Simulation summary

HSE06 on r²SCAN geometries gives Ge (Fd-3m) with Zn on 3.12% of the Ge sites (1.4×10²¹ cm⁻³) (periodic array of neutral dopants, at the undoped r2SCAN lattice, no spin-orbit coupling, conduction band edge taken at L) (remark: this method missed its lab check) an absorption-edge blueshift of the pristine host in the rigid-band approximation (RBA) at equivalent hole doping of 1.288 eV, a rigid-band m*_opt of the dopant-free host at matched hole concentration of 0.357 m₀ and an unscreened intraband plasma energy ħω_p of the dopant-free host with the Fermi level rigidly shifted to the same hole density of 3.25 eV. LAK on r²SCAN geometries predicts that Zn2SnO4 (P4122) with Ce on 3.12% of the Zn sites (7.7×10²⁰ cm⁻³) (periodic array of neutral dopants, site beside 4 O, at the undoped r2SCAN lattice, no spin-orbit coupling) (remark: the same calculation in HSE06 missed its lab check; the relaxation didn't fully converge) has an absorption-edge blueshift of the pristine host in the rigid-band approximation (RBA) at equivalent electron doping of 0.942 eV, an optical mass m_opt of the unperturbed host bands filled to the same electron concentration of 0.400 m₀ and an unscreened plasma energy Ep for an equal density of conduction electrons in the frozen band structure of the undoped crystal of 1.63 eV. LAK on r²SCAN geometries gives F-43m InSb containing 4.5×10²⁰ cm⁻³ of Cd_In defects (3.12% of In sites) (periodic doping, neutral charge state, lattice vectors held at pristine r2SCAN+rVV10 values, SOC off) (remark: the same calculation in HSE06 missed its lab check) an absorption-edge blueshift of 0.389 eV, an optical m* for p-type carriers of 0.382 m₀ and a bare free-carrier plasmon energy of 1.28 eV. LAK on r²SCAN geometries predicts that ZnTe (F-43m) with Li on 1.56% of the Zn sites (2.8×10²⁰ cm⁻³) (periodic array of neutral dopants, at the undoped r2SCAN+rVV10 lattice, no spin-orbit coupling) (remark: the same calculation in HSE06 missed its lab check) has an absorption-edge blueshift of the pristine host in the rigid-band approximation (RBA) at equivalent hole doping of 0.192 eV, a rigid-band m*_opt of the dopant-free host at matched hole concentration of 0.517 m₀ and an unscreened intraband plasma energy ħω_p of the dopant-free host with the Fermi level rigidly shifted to the same hole density of 0.861 eV. TASK on r²SCAN geometries predicts that MgZnO2 (Pmc21) with Hf on 3.12% of the Mg sites (6.6×10²⁰ cm⁻³) (ordered alloy, periodic array of neutral dopants, at the undoped r2SCAN lattice, no spin-orbit coupling) (remark: the same calculation in HSE06 missed its lab check) has an absorption-edge blueshift of the pristine host in the rigid-band approximation (RBA) at equivalent electron doping of 1.032 eV, an optical mass m_opt of the unperturbed host bands filled to the same electron concentration of 0.515 m₀ and an unscreened plasma energy Ep for an equal density of conduction electrons in the frozen band structure of the undoped crystal of 1.88 eV. TASK on r²SCAN geometries gives Ge-doped GaSb (F-43m, 6.25% of Sb sites substituted, 1.1×10²¹ cm⁻³) (periodic doping, neutral charge state, lattice vectors held at pristine r2SCAN+rVV10 values, SOC off) (remark: the same calculation in HSE06 missed its lab check) an absorption-edge blueshift of the pristine host in the rigid-band approximation (RBA) at equivalent hole doping of 0.732 eV, a rigid-band m*_opt of the dopant-free host at matched hole concentration of 0.334 m₀ and an unscreened intraband plasma energy ħω_p of the dopant-free host with the Fermi level rigidly shifted to the same hole density of 2.13 eV. r2SCAN meta-GGA gives GaSb (F-43m) with Sn on 3.12% of the Ga sites (5.5×10²⁰ cm⁻³) (periodic array of neutral dopants, at the undoped r2SCAN+rVV10 lattice, no spin-orbit coupling) (remark: the same calculation in HSE06 missed its lab check) an absorption-edge blueshift of the pristine host in the rigid-band approximation (RBA) at equivalent electron doping of 0.592 eV, an optical mass m_opt of the unperturbed host bands filled to the same electron concentration of 0.171 m₀ and an unscreened plasma energy Ep for an equal density of conduction electrons in the frozen band structure of the undoped crystal of 2.11 eV. TASK on r²SCAN geometries gives GaSb (F-43m) with Zn on 6.25% of the Ga sites (1.1×10²¹ cm⁻³) (periodic array of neutral dopants, at the undoped r2SCAN+rVV10 lattice, no spin-orbit coupling) (remark: the same calculation in HSE06 missed its lab check) an absorption-edge blueshift of 0.734 eV, an optical m* for p-type carriers of 0.335 m₀ and a bare free-carrier plasmon energy of 2.13 eV. HSE06 on r²SCAN geometries gives 1.56 at.% Be-substituted Ge (Fd-3m, impurity density 6.8×10²⁰ cm⁻³) (periodic neutral impurities, r2SCAN lattice of the undoped host, spin-orbit coupling neglected, conduction band minimum taken at the L point) (remark: this method missed its lab check) an upward shift of the absorption onset energy (pristine host, same hole density, uniform neutralising background) of 0.837 eV, an optical effective mass of the undoped host with the same number of holes in a jellium background of 0.315 m₀ and an unscreened plasmon energy of the undoped host at matched hole density in a homogeneous neutralizing background of 2.45 eV. TASK on r²SCAN geometries predicts that cubic ZnS (F-43m) doped with I on 6.25% of the S sites (1.6×10²¹ cm⁻³) (neutral dopants on a regular lattice, r2SCAN cell of the dopant-free crystal, SOC off) (remark: the same calculation in HSE06 missed its lab check; the sampled k-points may miss some valleys) has a blue shift of the absorption edge of the undoped host at the same electron concentration in jellium of 1.027 eV, a Drude effective mass of the pure host with as many conduction electrons on a homogeneous positive background of 0.485 m₀ and a bare plasma frequency ωp of the dopant-free host with equally many electrons in jellium of 2.13 eV. HSE06 on r²SCAN geometries gives GaAlAs2 (P-4m2) with Mg on 12.5% of the Al sites (1.4×10²¹ cm⁻³) (ordered alloy, periodic array of neutral dopants, at the undoped r2SCAN lattice, no spin-orbit coupling) (remark: this method missed its lab check) an absorption-edge blueshift of the pristine host in the rigid-band approximation (RBA) at equivalent hole doping of 0.389 eV, a rigid-band m*_opt of the dopant-free host at matched hole concentration of 0.494 m₀ and an unscreened intraband plasma energy ħω_p of the dopant-free host with the Fermi level rigidly shifted to the same hole density of 1.95 eV. r2SCAN meta-GGA gives InGaZnO4 (R3m) with Te on 11.1% of the In sites (1.4×10²¹ cm⁻³) (crystal with Ga and Zn in separate layers, periodic array of neutral dopants, at the undoped r2SCAN lattice, site symmetry m, no spin-orbit coupling) (remark: the same calculation in HSE06 missed its lab check; another form is close in energy, and other methods may prefer it) an absorption-edge blueshift of the pristine host in the rigid-band approximation (RBA) at equivalent electron doping of 1.350 eV, an optical mass m_opt of the unperturbed host bands filled to the same electron concentration of 0.467 m₀ and an unscreened plasma energy Ep for an equal density of conduction electrons in the frozen band structure of the undoped crystal of 2.01 eV.